Computed values

formula	space group	system	theory	remark	ΔE_f [eV]
WMoTe4	P-6m2	neutral Mo interstitial, 24-atom cell, from the pure elements	MACE-MPA-0 (machine-learned potential)	doubtful: it includes the strain energy of another functional's geometry	2.81
trigonal TaNbC	P3m1, #156	neutral Ta interstitial, 27-atom supercell, referenced to the pure elements	PBEsol	-	8.32